DFT results

When gaseous MoCpCl(CO)3 (name: tricarbonylchloro(cyclopentadienyl)molybdenum) is calculated with ωB97M-V//ωB97X-D3(BJ), the Mo 4d character of the vertically ionized orbital is 58 %, the C 2p character of the vertically ionized orbital is 15 %, the O 2p character of the vertically ionized orbital is 14 %, the Cl 3p character of the vertically ionized orbital is 8 % and the root-mean-square orbital radius r_rms of the electron removed by vertical ionization is 1.9 angstrom.
When gaseous MoO(NMe2)2 (name: bis(dimethylamido)oxomolybdenum) is calculated with ωB97M-V//ωB97X-D3(BJ), the Mo 4d character of the vertically ionized orbital is 70 %, the Mo 5s character of the vertically ionized orbital is 21 % and the root-mean-square orbital radius r_rms of the electron removed by vertical ionization is 1.5 angstrom.
When gaseous MoCl3(OEt) (name: trichloro(ethoxo)molybdenum) is calculated with ωB97M-V//ωB97X-D3(BJ), the Mo 4d character of the vertically ionized orbital is 60 %, the Cl 3p character of the vertically ionized orbital is 30 %, the O 2p character of the vertically ionized orbital is 6 % and the root-mean-square orbital radius r_rms of the electron removed by vertical ionization is 1.7 angstrom.
When gaseous MoOBr3 (name: tribromooxomolybdenum) is calculated with ωB97M-V//ωB97X-D3(BJ), the Mo 4d character of the vertically ionized orbital is 56 %, the Br 4p character of the vertically ionized orbital is 38 % and the root-mean-square orbital radius r_rms of the electron removed by vertical ionization is 1.8 angstrom.
We ran ωB97M-V//ωB97X-D3(BJ) on gaseous MoClBr3 (name: tribromochloromolybdenum) and found that its Mo 4d character of the vertically ionized orbital is 58 %, its Br 4p character of the vertically ionized orbital is 31 %, its Cl 3p character of the vertically ionized orbital is 8 % and its root-mean-square orbital radius r_rms of the electron removed by vertical ionization is 1.8 angstrom.
When gaseous MoCpH(CO)3 (name: tricarbonyl(cyclopentadienyl)hydridomolybdenum) is calculated with ωB97M-V//ωB97X-D3(BJ), the Mo 4d character of the vertically ionized orbital is 64 %, the O 2p character of the vertically ionized orbital is 18 %, the C 2p character of the vertically ionized orbital is 14 % and the root-mean-square orbital radius r_rms of the electron removed by vertical ionization is 1.8 angstrom.
When gaseous Mo(PhEt) (name: (ethylbenzene)molybdenum) is calculated with ωB97M-V//ωB97X-D3(BJ), the Mo 4d character of the vertically ionized orbital is 92 % and the root-mean-square orbital radius r_rms of the electron removed by vertical ionization is 1.4 angstrom.
We ran ωB97M-V//ωB97X-D3(BJ) on gaseous MoCl(CO)4 (name: tetracarbonylchloromolybdenum) and found that its Mo 4d character of the vertically ionized orbital is 56 %, its O 2p character of the vertically ionized orbital is 16 %, its Cl 3p character of the vertically ionized orbital is 12 %, its C 2p character of the vertically ionized orbital is 12 % and its root-mean-square orbital radius r_rms of the electron removed by vertical ionization is 1.9 angstrom.
When gaseous MoCp2Br2 (name: dibromobis(cyclopentadienyl)molybdenum) is calculated with ωB97M-V//ωB97X-D3(BJ), the Mo 4d character of the vertically ionized orbital is 68 %, the Br 4p character of the vertically ionized orbital is 17 %, the C 2p character of the vertically ionized orbital is 12 % and the root-mean-square orbital radius r_rms of the electron removed by vertical ionization is 1.8 angstrom.
We ran ωB97M-V//ωB97X-D3(BJ) on gaseous MoCl2(OEt) (name: dichloro(ethoxo)molybdenum) and found that its Mo 4d character of the vertically ionized orbital is 72 %, its Cl 3p character of the vertically ionized orbital is 10 %, its O 2p character of the vertically ionized orbital is 10 % and its root-mean-square orbital radius r_rms of the electron removed by vertical ionization is 1.5 angstrom.
We ran ωB97M-V//ωB97X-D3(BJ) on gaseous Mo(O)HCl (name: chlorohydridooxomolybdenum) and found that its Mo 4d character of the vertically ionized orbital is 63 %, its Mo 5s character of the vertically ionized orbital is 19 %, its H 1s character of the vertically ionized orbital is 7 %, its O 2p character of the vertically ionized orbital is 5 % and its root-mean-square orbital radius r_rms of the electron removed by vertical ionization is 1.4 angstrom.
We ran ωB97M-V//ωB97X-D3(BJ) on gaseous Mo(O)MeCl (name: chloro(methyl)oxomolybdenum) and found that its Mo 4d character of the vertically ionized orbital is 62 %, its Mo 5s character of the vertically ionized orbital is 16 %, its C 2p character of the vertically ionized orbital is 11 %, its O 2p character of the vertically ionized orbital is 6 % and its root-mean-square orbital radius r_rms of the electron removed by vertical ionization is 1.4 angstrom.
When gaseous Mo(EtCp)(NO) (name: (ethylcyclopentadienyl)(nitrosyl)molybdenum) is calculated with ωB97M-V//ωB97X-D3(BJ) (remark: a ground state's spin is unsure; spin-contaminated), the Mo 4d character of the vertically ionized orbital is 41 %, the C 2p character of the vertically ionized orbital is 24 %, the O 2p character of the vertically ionized orbital is 17 %, the N 2p character of the vertically ionized orbital is 13 %, the proportion of the orbital vacated on vertical ionisation lying outside the occupied shells of the free atoms is 5 % and the root-mean-square orbital radius r_rms of the electron removed by vertical ionization is 2.0 angstrom.
When gaseous Mo(C4H6)(CO)4 (name: (butadiene)tetracarbonylmolybdenum) is calculated with ωB97M-V//ωB97X-D3(BJ), the Mo 4d character of the vertically ionized orbital is 65 %, the O 2p character of the vertically ionized orbital is 16 %, the C 2p character of the vertically ionized orbital is 14 % and the root-mean-square orbital radius r_rms of the electron removed by vertical ionization is 1.8 angstrom.
When gaseous Mo(CO)2(NO) (name: dicarbonyl(nitrosyl)molybdenum) is calculated with ωB97M-V//ωB97X-D3(BJ), the Mo 4d character of the vertically ionized orbital is 36 %, the O 2p character of the vertically ionized orbital is 19 %, the N 2p character of the vertically ionized orbital is 16 %, the C 2p character of the vertically ionized orbital is 15 %, the proportion of the orbital vacated on vertical ionisation lying outside the occupied shells of the free atoms is 7 % and the root-mean-square orbital radius r_rms of the electron removed by vertical ionization is 2.0 angstrom.
We ran ωB97M-V//ωB97X-D3(BJ) on gaseous MoCl(CO)3 (name: tricarbonylchloromolybdenum) and found that its Mo 4d character of the vertically ionized orbital is 48 %, its O 2p character of the vertically ionized orbital is 20 %, its C 2p character of the vertically ionized orbital is 14 %, its Cl 3p character of the vertically ionized orbital is 10 %, its Mo 5s character of the vertically ionized orbital is 5 % and its root-mean-square orbital radius r_rms of the electron removed by vertical ionization is 1.9 angstrom.